Calculated properties

KPt3(CN)7 (C2, No. 5); HSE06, on the structure from r2SCAN; high-frequency dielectric constant (HSE06): 3.03
lithium aluminum disulfide (LiAlS2) (R-3m, No. 166); DFT-r2SCAN; computed band gap: 3.04 eV
Ta3Sn (Pm-3n); DFT-r2SCAN; r2SCAN superconducting gap anisotropy on the Fermi surface: 21 %; coherence length ξ of the defect-free superconductor calculated with the r2SCAN functional: 4 nm; clean-limit London penetration depth (r2SCAN): 88 nm; r2SCAN product λ⟨ω²⟩ of EPC constant and mean square phonon frequency: 381 meV²; logarithmic moment ω_log of the Eliashberg spectral function at the r2SCAN level: 10.6 meV
MgAgBi (F-43m); anisotropic Eliashberg theory in PBEsol; superconducting transition temperature from anisotropic Eliashberg theory: 0.0 K
CsPdTe2 (Cmce, No. 64), temperature: 300; Boltzmann equation in r2SCAN+rVV10; direction-averaged lattice contribution to the thermal conductivity at room temperature from Boltzmann transport theory at the r2SCAN level: 0.35 W m-1 K-1; r2SCAN BTE phonon thermal conductivity κ_ph in the direction of poorest heat conduction at room temperature: 0.23 W m-1 K-1; ratio of maximum to minimum directional lattice thermal conductivity at room temperature from the Boltzmann transport equation with the r2SCAN functional: 1.85; mean relative phonon linewidth at room temperature (dispersion-corrected r2SCAN): 4.1 %; off-diagonal share of the phonon thermal conductivity at room temperature (r2SCAN including dispersion interactions): 30 %
KAu(IO3)4 (P1, No. 1); DFT-r2SCAN; density ρ: 5.20 g/cm³; decomposition energy ΔE_d (compound minus competing phases): -8 meV per atom; cohesive energy E_c: 2.87 eV/atom
GaAsH2Cl2 (Imm2); DFT-HSE06; computed band gap: 3.84 eV
AlHSe (P3m1); DFT (LDA); enthalpy of formation: -0.46 eV/atom
Rb2NaAu3Sb2 (R-3m); r2SCAN+rVV10; computed band gap: 1.19 eV
KGa5Sn8O16 (I-4, No. 82), gap: G0W0, wavelength: 589, thickness: 500; G₀W₀@r2SCAN; computed G0W0 band gap to which the spectrum is shifted: 4.20 eV
TbNi2In (Fm-3m, No. 225); DFT-r2SCAN; density ρ: 9.63 g/cm³; decomposition energy ΔE_d (compound minus competing phases): 114 meV per atom; Fermi-level density of states: 0.64 per eV per atom
Cs3Au3As2 (R-3m); r2SCAN+rVV10; mean atomic volume: 32.3 A^3/atom
Zr2SiAsTe2 (Pccm); r2SCAN+rVV10; enthalpy of formation: -0.97 eV/atom
Mg3MoN4 (I-42m, No. 121); GW (G₀W₀@r2SCAN); computed band gap: 4.10 eV
Sc3CS2 (R-3m, No. 166); DFT-r2SCAN; density ρ: 3.59 g/cm³; decomposition energy ΔE_d (compound minus competing phases): 54 meV per atom; Fermi-level density of states: 0.39 per eV per atom
Ti2Fe3Sn (P-3m1, No. 164); DFT-r2SCAN; mean atomic volume: 14.5 A^3/atom
Be2SiS4 (I-42m, No. 121), compare: mixture; LDA against the same mixture; LDA energy relative to the mixture of competing phases: 19 meV per atom
KTl2Bi (Fm-3m, No. 225); r2SCAN+rVV10; net magnetization: 0.00 μB/atom
Y6RuI10 (P-1); r2SCAN+rVV10; net magnetization: 0.00 μB/atom
Mg4ScO4N (I4/m, No. 87); r2SCAN with independent particles and HSE06's gap, where absorption reaches 1 per μm; E(α = 1 μm⁻¹): 4.69 eV
α-potassium ditelluride; DFT-HSE06; computed band gap: 0.96 eV
RbAuSe (Cmcm, No. 63); r2SCAN+rVV10; frequency of the softest optical mode at the Brillouin-zone center: 19 1/cm; max. Gamma-point phonon frequency (incl. LO/TO splitting): 243 1/cm
calcium hafnium sulfide (CaHfS3) (Pnma, No. 62); DFT-HSE06; computed minimum direct band gap: 2.34 eV
BeB (P2_13, No. 198); DFT-r2SCAN; enthalpy of formation: 0.76 eV/atom